AFQMC on cohesion (with the RPA's size correction) run on CaF2 [Fm-3m] finished: E_coh (AFQMC) = 5.45 eV per atom, fraction of the cohesive energy due to electron correlation = 23 % [lab value: cohesive energy 1548 kJ/mol (298 K, enthalpy of atomization at 25 C)]
AFQMC on cohesion (with the RPA's size correction) run on magnesium nitride (Mg3N2) [No. 164] finished: E_coh (AFQMC) = 3.668 eV per atom, fraction of the cohesive energy due to electron correlation = 46 % [lab value: Mg3N2 (Ia-3): cohesive energy 442.96 kcal/mol (enthalpy of atomisation at 298.15 K)]
AFQMC on cohesion (with the RPA's size correction) run on body-centered tetragonal lithium boron nitride finished: E_coh (AFQMC) = 4.405 eV per atom, fraction of the cohesive energy due to electron correlation = 36 %
AFQMC on cohesion (with the RPA's size correction) run on Rb2LiCl3 [Cmcm] finished: E_coh (AFQMC) = 3.41 eV per atom, fraction of the cohesive energy due to electron correlation = 25 %
AFQMC on cohesion (with the RPA's size correction) run on AlN3SiSr [No. 4] finished: E_coh (AFQMC) = 5.552 eV per atom, fraction of the cohesive energy due to electron correlation = 38 %
AFQMC on cohesion (with the RPA's size correction) run on AsP2Sr3 [No. 189] finished: E_coh (AFQMC) = 3.69 eV per atom, fraction of the cohesive energy due to electron correlation = 42 %
AFQMC on cohesion (with the RPA's size correction) run on Zn2Si2AsP3 [C2] finished: E_coh (AFQMC) = 3.58 eV per atom, fraction of the cohesive energy due to electron correlation = 48 %
AFQMC on cohesion (with the RPA's size correction) run on Ge2LiN3 [No. 36] finished: E_coh (AFQMC) = 4.51 eV per atom, fraction of the cohesive energy due to electron correlation = 48 %
AFQMC on cohesion (with the RPA's size correction) run on BaZnO2 [P3121] finished: E_coh (AFQMC) = 4.47 eV per atom, fraction of the cohesive energy due to electron correlation = 40 %
AFQMC on cohesion (with the RPA's size correction) run on thallium bismuth telluride (TlBiTe2) [No. 166] finished: E_coh (AFQMC) = 2.78 eV per atom, fraction of the cohesive energy due to electron correlation = 74.3 %
AFQMC on cohesion (with the RPA's size correction) run on ZnBeO2 [Pmc21] finished: E_coh (AFQMC) = 4.923 eV per atom, fraction of the cohesive energy due to electron correlation = 31 %
AFQMC on cohesion (with the RPA's size correction) run on In4AsP3 [Amm2] finished: E_coh (AFQMC) = 3.32 eV per atom, fraction of the cohesive energy due to electron correlation = 49 %
AFQMC on cohesion (with the RPA's size correction) run on HgMg2S4Zn [No. 121] finished: E_coh (AFQMC) = 3.289 eV per atom, fraction of the cohesive energy due to electron correlation = 34 %
AFQMC on cohesion (with the RPA's size correction) run on MgP4Si2Zn [No. 82] finished: E_coh (AFQMC) = 3.76 eV per atom, fraction of the cohesive energy due to electron correlation = 45 %
AFQMC on cohesion (with the RPA's size correction) run on CaLiSb [No. 216] finished: E_coh (AFQMC) = 3.07 eV per atom, fraction of the cohesive energy due to electron correlation = 39 %
AFQMC on cohesion (with the RPA's size correction) run on CdGa2SiAs4 [I-42m] finished: E_coh (AFQMC) = 3.241 eV per atom, fraction of the cohesive energy due to electron correlation = 51 %
AFQMC on cohesion (with the RPA's size correction) run on double perovskite MoO6Sr2Zn [No. 87] finished: E_coh (AFQMC) = 5.326 eV per atom, fraction of the cohesive energy due to electron correlation = 46 %
AFQMC on cohesion (with the RPA's size correction) run on barium trisulfide (BaS3) [No. 113] finished: E_coh (AFQMC) = 4.05 eV per atom, fraction of the cohesive energy due to electron correlation = 43 %
AFQMC on cohesion (with the RPA's size correction) run on AgBaFSe [No. 129] finished: E_coh (AFQMC) = 4.308 eV per atom, fraction of the cohesive energy due to electron correlation = 34 %
AFQMC on cohesion (with the RPA's size correction) run on Cd2CuInSe4 [No. 121] finished: E_coh (AFQMC) = 3.02 eV per atom, fraction of the cohesive energy due to electron correlation = 44 %
AFQMC on cohesion (with the RPA's size correction) run on elpasolite Cs2F6NaSc finished: E_coh (AFQMC) = 4.79 eV per atom, fraction of the cohesive energy due to electron correlation = 27 %
AFQMC on cohesion (with the RPA's size correction) run on Ca2IN [No. 166] finished: E_coh (AFQMC) = 3.811 eV per atom, fraction of the cohesive energy due to electron correlation = 43 %
AFQMC on cohesion (with the RPA's size correction) run on K2P [No. 166] finished: E_coh (AFQMC) = 2.096 eV per atom, fraction of the cohesive energy due to electron correlation = 59 %
AFQMC on cohesion (with the RPA's size correction) run on anti-Ruddlesden-Popper Ca4OP2 finished: E_coh (AFQMC) = 4.274 eV per atom, fraction of the cohesive energy due to electron correlation = 36 %
AFQMC on cohesion (with the RPA's size correction) run on BaCaNI [R-3m] finished: E_coh (AFQMC) = 3.762 eV per atom, fraction of the cohesive energy due to electron correlation = 47 %
AFQMC on cohesion (with the RPA's size correction) run on KRbS [No. 62] finished: E_coh (AFQMC) = 2.794 eV per atom, fraction of the cohesive energy due to electron correlation = 37 %
AFQMC on cohesion (with the RPA's size correction) run on CuNa2P [No. 63] finished: E_coh (AFQMC) = 2.811 eV per atom, fraction of the cohesive energy due to electron correlation = 54 %
AFQMC on cohesion (with the RPA's size correction) run on cesium tetrathioarsenate (Cs3AsS4) [No. 217] finished: E_coh (AFQMC) = 3.212 eV per atom, fraction of the cohesive energy due to electron correlation = 45 %
AFQMC on cohesion (with the RPA's size correction) run on Al2GeN4Zn [No. 121] finished: E_coh (AFQMC) = 4.98 eV per atom, fraction of the cohesive energy due to electron correlation = 41.1 %
AFQMC on cohesion (with the RPA's size correction) run on In2O7Ti2 [No. 12] finished: E_coh (AFQMC) = 5.645 eV per atom, fraction of the cohesive energy due to electron correlation = 42 %
AFQMC on cohesion (with the RPA's size correction) run on As2CaMg2 [No. 164] finished: E_coh (AFQMC) = 3.28 eV per atom, fraction of the cohesive energy due to electron correlation = 38 %
AFQMC on cohesion (with the RPA's size correction) run on BaFNaTe [No. 129] finished: E_coh (AFQMC) = 4.039 eV per atom, fraction of the cohesive energy due to electron correlation = 28 %